Computed values

tetragonal BaAuAgGe₂ [I4̄m2, #119] by DFT-PBEsol (remark: without LO-TO splitting) => maximum zone-center phonon frequency (no LO-TO splitting) 185 cm⁻¹
orthorhombic V₅Au (100) surface [Cmmm, #65], slab thickness = 8.7 Å by WC (remark: doubtful: it includes the strain energy of another functional's geometry) => specific surface energy 2.7 J m⁻²
monoclinic Cu₂HfS₂Se (001) surface [C2/m, #12], slab thickness = 13.3 Å by vdW-DF3-opt2 (remark: doubtful: it includes the strain energy of another functional's geometry) => specific surface energy 0.5 J m⁻²
tetragonal BaNb₇O₉ [P4/mmm, #123], Cd_Nb center (site 1 of 3), substituted fraction x = 1/14 by DFT-PBEsol => ΔE_sub 2.9 eV